DFT results

We ran PBEsol on NiZrO3 (R-3) (+1.5% biaxial strain in the (10-10) plane) and found that its total magnetic moment per atom is 0.4 Bohr magnetons per atom.

When orthorhombic cobalt digermanide (Cmce, No. 64) is calculated with r2SCAN, the a-axis lattice constant is 10.79 Å, the cell parameter along the b axis is 5.603 Å, the c lattice constant is 5.606 Å, the ρ is 8.003 g/cm³, the mean NN distance is 2.447 Å and the shortest Ge nearest-neighbour distance is 2.441 Å. Measurements on CoGe2 (face-centered orthorhombic) find a density of 7.5 g/cm³.

When orthorhombic NbVC (Cmmm, No. 65) is calculated with PBEsol, the softest optical mode frequency at q = 0 (negative if unstable) is -86.28 1/cm.

When Ga2BNAs2 (Cm) is calculated with HSEsol, the calculated energy gap is 0.0 eV.

When monoclinic LiYCl4 (C2/m, No. 12) is calculated with PET-OMat-S+D3(BJ) (machine-learned potential), the atomic volume is 25 Å³ per atom.

We ran HSE12s+SOC on tetragonal CaY2Pt3 (P4/mmm, No. 123) (on the lattice of CaSc2Pt3) and found that its electronic density of states near the Fermi level (within about 0.2 eV) is 0.386 states/eV per atom.

When trigonal FeIr3Al2 (P-3m1, No. 164) is calculated with PBEsol+DMFT, the largest local d moment surviving at long times in the paramagnet is 2.839 μB and the largest instantaneous d-shell magnetic moment is 2.987 μB.

We ran r2SCAN+D4 on CaAgTeCl (R-3m) and found that its calculated energy gap is 2.2 eV.

We ran r2SCAN on fergusonite lanthanum niobate (-2.4% biaxial strain in the (001) plane) and found that its softest optical mode frequency at q = 0 (negative if unstable) is 116.6 1/cm, its mean electronic dielectric constant ε∞ is 4.538 and its polarization-averaged long-wavelength refractive index is 2.130. In experiments on unstrained LaNbO4 (fergusonite, C2/c), the refractive index is 2.187 (single crystal, greatest principal value).

We ran r2SCAN on Ag2Cu (P63/mmc) and found that its atomic volume is 15 Å³ per atom.

We ran PBEsol on tetragonal V4GaGe (P4/mmm, No. 123) and found that its formation energy per atom is -0.3 eV atom⁻¹.

We ran PBEsol on rhombohedral LuGaCO (R-3m, No. 166) (remark: without LO-TO splitting) and found that its highest optical phonon frequency at Γ is 652 1/cm.

We ran SevenNet-0 (machine-learned potential) on rhombohedral CuGeSbTe (R3m, No. 160) and found that its formation energy per atom is 0.0 eV atom⁻¹.

We ran rev-vdW-DF2 on YAu2 (I4/mmm) and found that its electronic density of states near the Fermi level (within about 0.2 eV) is 0.361 states/eV per atom and its average Fermi velocity is 6.608 10⁵ m/s.

We ran r2SCAN on tetragonal Ag8Al (I4/mmm, No. 139) (+3% biaxial strain in the (110) plane) and found that its electronic density of states near the Fermi level (within about 0.2 eV) is 0.267 states/eV per atom, its E_strained − E_unstrained is 7.033 meV atom⁻¹ and its ⟨σ∥⟩ (tension positive) is 1.471 GPa.

We ran HSE06 on monoclinic ordered AgGaS1.5Te0.5 (C2, No. 5) and found that its softest optical mode frequency at q = 0 (negative if unstable) is 33.87 1/cm.

We ran PBEsol on cubic NaAg3ZrSe4 (P-43m, No. 215) (+2% biaxial strain in the (111) plane) and found that its softest optical mode frequency at q = 0 (negative if unstable) is 39.64 1/cm, its mean electronic dielectric constant ε∞ is 5.968 and its polarization-averaged long-wavelength refractive index is 2.443.

When cubic ordered Hf0.5Ti0.5Fe2 (F-43m, No. 216) is calculated with AM05+SOC (remark: doubtful), the calculated energy gap is 0.0 eV.

We ran r2SCAN on rhombohedral IGZO (R3m, No. 160) (at 5 GPa) and found that its softest optical mode frequency at q = 0 (negative if unstable) is 88.90 1/cm, its mean κ_lat (T = 300 K) is 25.42 W m-1 K-1, its κ_lat ⊥ c at 300 K is 29.13 W m-1 K-1, its c-axis lattice thermal conductivity at 300 K is 17.99 W m-1 K-1 and its mean phonon thermal conductivity κph at 300 K, excluding phonon-isotope scattering is 26.09 W m-1 K-1.

We ran HSE06 on tetragonal TaRh (P4/mmm, No. 123) (on the lattice of TaPt) and found that its calculated energy gap is 0.0 eV. In the lab, unstrained TaRh (phase not stated) shows a band gap of 0 eV (a metal, no gap).

When monoclinic scandium(III) selenide (P2_1/m, No. 11) is calculated with PBEsol (remark: doubtful), the a-axis lattice constant is 6.631 Å.

We ran r2SCAN on hexagonal Ta2Al (P6_3/mmc, No. 194) and found that its electronic density of states near the Fermi level (within about 0.2 eV) is 0.592 states/eV per atom.

We ran HSE06+BSE on trigonal CaSnTeO6 (P312, No. 149) and found that its binding energy of the lowest Q = 0 exciton is 1.072 eV, its E_opt (first bright exciton) is 3.782 eV and its index of refraction n at a wavelength of 589 nm accounting for electron-hole attraction is 1.914.

We ran PBEsol on tetragonal MgSc3Ag2 (P4/mmm, No. 123) and found that its B0 is 68 GPa.

When RbNa2As (R-3m) is calculated with CAM-B3LYP, the calculated direct gap Eg,dir is 2.804 eV.

We ran HSEsol on orthorhombic Ag10PtAu (Fmmm, No. 69) and found that its electronic density of states near the Fermi level (within about 0.4 eV) is 0.228 states/eV per atom.

When Y6NbSe12 (R-3) is calculated with PBEsol, the formation energy per atom is -1.5 eV atom⁻¹.

We ran HISS on rhombohedral ZnCrF6 (R-3, No. 148) (+2.4% uniaxial strain along [0001], other dimensions held) and found that its calculated energy gap is 4.5 eV.

We ran r2SCAN on VNb2C2 (Immm) (remark: without LO-TO splitting) and found that its highest optical phonon frequency at Γ is 686 1/cm.

When monoclinic CuAgB2O4 (C2, No. 5) is calculated with MACE-MPA-0+D3(BJ) (machine-learned potential), the GH is 23.89 GPa, the modulus of elasticity (Hill average) is 64.47 GPa, the maximum zone-centre vibrational frequency of the computational cell is 1113 1/cm, the mixing enthalpy with respect to C2/c AgBO2 and C2/c CuBO2 is 20.50 meV atom⁻¹, the Poisson's ratio (Voigt–Reuss–Hill average) is 0.349 and the aggregate compressional wave velocity VP is 4.777 km s⁻¹.

When L21 MnPd2In is calculated with r2SCAN-L, the total magnetic moment per atom is 1.1 Bohr magnetons per atom.

We ran r2SCAN on Na2LiAg3C6 (R32) (+0.75% uniaxial strain along [11-20]) and found that its E_strained − E_unstrained is 0.042 meV atom⁻¹ and its uniaxial stress σ (positive in tension) is 0.093 GPa.